DFT results

Within GLLB-SC, ordered SrSe0.75S0.25 (space group Pm-3m) is found to have a hole mass (harmonic mean over directions) of 0.563 m_e.
ordered Hf0.5Zr0.5SnS4 (space group C2/m) was studied in MACE-MPA-0 (machine-learned potential), where its lowest optical phonon at the zone centre (negative if imaginary) equals 48.41 cm⁻¹.
Within HISS, Cr2Rh (space group Fd-3m) is found to have a volume of 11.8 Å³/atom.
K2NaAs (space group F-43m) was studied in PET-OMat-S (machine-learned potential), where its energy of formation equals -0.31 eV/atom.
Mg2CdZnS4 (space group I-42m) was studied in DD-r²SCANH, where its calculated band gap equals 4.26 eV.
Mo2TiS3Se3 (space group R3) (constrained to the Zr2TiS3Se3 lattice) was studied in r²SCAN+rVV10, where its mean distance to the nearest neighbour equals 2.478 Å and its mean distance from the Mo site to its 6 nearest neighbours equals 2.541 Å.
When unstrained Be3N2 (hexagonal high-temperature form, P63/mmc) is measured, a = 2.841, c = 9.693 Å. When unstrained Be3N2 (β, hexagonal, P63/mmc) is measured, the density is 2.71 g/cm³ (theoretical density). Be3N2 (space group P63/mmc) (+1.2% biaxial strain in the (0001) plane) was studied in HSE06, where its lattice constant a equals 2.862 Å, its lattice constant c equals 9.658 Å, its density equals 2.668 g/cm³, its mean distance to the nearest neighbour equals 1.688 Å, its shortest distance from Be to its first shell of neighbours equals 1.653 Å and its longest distance from Be to its first shell of neighbours equals 1.817 Å.
ordered BaSe0.25Te0.75 (space group Pmmm) (pressure: 3 GPa) was studied in PBEsol, where its volume equals 37.2 Å³/atom.
Within r2SCAN, Sn2SiGe5 (space group Cm) is found to have a volume of 25.2 Å³/atom.
ordered Rb2.5Na0.5CO3F (space group Pm) was studied in PBEsol, where its volume equals 18.0 Å³/atom.
Within HSE03, Ca3Zn5O8 (space group P3m1) is found to have a calculated smallest direct gap of 2.444 eV.
Within r²SCAN+D3(BJ), zirconium molybdate (ZrMo2O8) (space group P-3m1) (remark: doubtful) is found to have a lattice constant c of 5.801 Å.